DFT results

Calculations on a C atom (bonded to 3 H and Si; C-Si 1.86 Å; one of 2 alike) of intact adsorbed SiMe3(NMe2) on Ru(0001) surface with a 1/4 ML p(2×2) oxygen adlayer in hcp hollow sites (surface coverage 0.99 nm⁻²) with r²SCAN ΔSCF on r²SCAN+rVV10 geometries (remark: not checked against measurements; the hole is probably overscreened in this small cell) yield a core-level C 1s binding-energy shift (relative to C bonded to 3 H and Si in gaseous SiMe3(NMe2), after adding the adsorbate-free surface's work function) of -0.14 eV.
With PBEsol (partly with r²SCAN force constants) + T-matrix and Boltzmann transport, we obtain for a W atom occupying a C lattice site in 4H-carborundum (4H, W on the C(h) site, off-center (interstitial–vacancy-like), q = +3, 1 unpaired electron, 1×10²⁰ cm⁻³, no free-carrier scattering, direction-averaged) (remark: the same calculation in r2SCAN missed its lab check on dopants that give free carriers; the defect's scattering is probably a little low; leaves out scattering by the defect's spin or reorientation; from a small supercell, whose images affect the defect strongly) a lattice contribution to the thermal conductivity at 200 K of 109 W m-1 K-1, a lattice contribution to the thermal conductivity at 400 K of 66.0 W m-1 K-1 and a lattice contribution to the thermal conductivity at 600 K of 51.3 W m-1 K-1.
Calculations on Hf0.5Zr0.5O2 (polar orthorhombic, No. 29) doped with Al and Mo on 12.5% and 6.25% of the cation sites respectively (0 GPa, one Hf13Zr13Al4Mo2O64 quasirandom supercell, spatially uniform +P to −P switching, cross-plane oxygen motion through Pbcm) with DFT (LDA) (remark: not checked against measurements) yield a ferroelectric switching barrier of 144.8 meV per formula unit, a ΔE(reversed − initial), same dopant site occupancy of -1.7 meV per formula unit and a ferroelectric polarization P_s along c, half of the total reversal 2P_s of 79.8 μC/cm².
With r²SCAN+rVV10, we obtain for tungsten(IV) sulfide (WS2) (P6_3/mmc) (2H, tensile loading ∥ [2-1-10], uniaxial stress state) (remark: the structure may change to another form before the highest stress; on a coarse k-mesh that may miss the band edges) a band-gap energy at the r2SCAN+rVV10 stress maximum of 0.14 eV.
With PBEsol with spin–orbit coupling + Landauer transport, we obtain for the junction between the nitrogen-terminated (111) face of rock-salt TaN and the (111) face of face-centered cubic rhodium (bottom-to-top order, 3:4 surface-cell match, maximum strain 0.1%, 30° twist between close-packed rows of successive crystals) (remark: the same calculation in r2SCAN missed its lab check on sharp joins of pure metals; an idealized interface; a layer is distorted or partly rebuilt) an area-normalized resistance of 9.47 fΩ m², a mean electron reflection probability 1 − ⟨T⟩, incident from the bottom TaN lead of 93.7 %, an average probability that an electron coming from the upper Rh is reflected of 95.4 % and a Landauer conductance per unit cross-sectional area of 0.09979 ×10¹⁵ S/m².
With DFT-r2SCAN, we obtain for an O atom (bonded to 3 Ga; 3.09 Å from the defect) at interstitial H (charge -1; as a hydroxyl; nearest metals Ga at 2.4 Å, Ga at 2.5 Å, Ga at 2.9 Å, Ga at 3.0 Å and Ga at 3.2 Å) in amorphous Ga-Zn oxide (Ga:Zn = 5:1) (remark: such values missed their lab check; a learned potential made the glass; metals trap two of the electrons; includes a lasting rearrangement of the glass) a ¹⁷O NMR quadrupolar coupling parameter C_Q of 5.85 MHz and a η_Q of 0.13.
Calculations on an O atom (bonded to 3 Ga; 2.72 Å from the defect) at an O vacancy with one H 2.3 Å away (charge -1; as H on metal; the missing O was bonded to 3 Ga; the metals nearest to the vacant site are Ga at 1.0 Å, Ga at 1.7 Å, Ga at 3.0 Å, Ga at 3.5 Å and Ga at 3.6 Å) in amorphous Ga2O3 with DFT-r2SCAN (remark: such values missed their lab check; a learned potential made the glass; metals trap two of the electrons; includes a lasting rearrangement of the glass) yield a ¹⁷O NMR quadrupolar coupling parameter C_Q of 5.83 MHz and a η_Q of 0.43.
With rev-vdW-DF2, we obtain for the reaction Ir(cod)(Cp)* → Ir(cyclo[CCH2CH2CHCHCH2CH2CH])(Cp)* + H* on Ir(211) precovered with 7.7 CO per nm² (1.82 nm² cell, cod: 1,5-cyclooctadiene) a stretched C-H bond length in the TS geometry (bond breaking) of 1.61 angstrom, an imaginary frequency of the transition state (magnitude, rigid slab) of 729 1/cm, a net Bader charge on the adsorbate in the activated complex of 0.48 e and a ZPE(TS) − ZPE(reactant state) of -0.16 eV.
Calculations on an ordered monolayer of the phosphonic acid C11H26NO3P (R-PO(OH)2 → RPO3H* + ½ H2, R = 11-aminoundecyl) on clean NiAl(110) with BEEF-vdW on rev-vdW-DF2 geometries (remark: not checked against measurements; a small difference, which magnifies errors) yield a differential reaction energy per molecule from 3.46 to 4.33 molecules/nm² (negative = favorable) of -3.1 eV.
Calculations on an O atom (neighbours In at 2.08 Å (which has 5 O), In at 2.18 Å (5 O), In at 2.27 Å (4 O), In at 2.35 Å (5 O); 2.91 Å from the defect) at an O vacancy holding two H (charge 0; as two H on metals; the missing O was bonded to 2 In and 1 Ga; nearest metals In at 1.8 Å, In at 2.1 Å, Ga at 2.9 Å, In at 3.2 Å and In at 3.5 Å) in amorphous In-Ga-Zn oxide (In:Ga:Zn = 10:1:1) with DFT-r2SCAN (remark: such values missed their lab check; a learned potential made the glass) yield a ¹⁷O NMR quadrupolar coupling parameter C_Q of 2.30 MHz and a η_Q of 0.61.
With HSE06 on r²SCAN geometries, we obtain for an O atom (neighbours Ga at 1.79 Å (which has 3 O), In at 2.04 Å (4 O), Zn at 2.09 Å (3 O); 1.66 Å from the defect) at an O vacancy holding one H (charge 0; as H on metal; the missing O was bonded to 1 Ga and 2 Zn; nearest metals Zn at 1.6 Å, Zn at 2.0 Å, Ga at 2.3 Å, In at 3.1 Å and Ga at 3.4 Å) in amorphous In-Ga-Zn oxide (In:Ga:Zn = 5:1:3) (remark: not checked against measurements; a learned potential made the glass; it may ionize in a larger cell; this form is never the stable one in HSE06) an A_iso(¹⁷O) of -64.2 MHz, a smallest-magnitude ¹⁷O A-tensor principal component of -50.8 MHz, a principal ¹⁷O HFCC (middle in magnitude) of -52.2 MHz and a largest-magnitude principal value of the ¹⁷O hyperfine tensor of -89.7 MHz.
Calculations on interstitial H in amorphous In-Zn oxide (In:Zn = 1:3) (153-atom sample no. 7) with HSE06 + transition-state theory with r²SCAN prefactors (remark: a learned potential made the glass; the activation energy is too high, to judge by measurements) yield a base-10 logarithm of the diffusivity prefactor D_0 in cm²/s in the +1 charge state, 100–400 °C of -0.8.